Computed values

| Compound | Symmetry | Theory | Result |
|---|---|---|---|
| TlSnBrF2 | P21/m | r²SCAN + SOC | valence-band spin-splitting energy 0.00 meV; valence-band spin-splitting coefficient α 0.00 eV Å; conduction-electron spin splitting 0.00 meV; spin-splitting coefficient α for conduction electrons 0.00 eV Å |
| monoclinic lanthanum tin bismuth selenide La4SnBi2Se | P2/m | r²SCAN+rVV10 | average QTAIM atomic volume of La 25.0 Å^3; average QTAIM atomic volume of Sn 44.5 Å^3; average QTAIM atomic volume of Bi 45.9 Å^3; average QTAIM atomic volume of Se 37.1 Å^3 |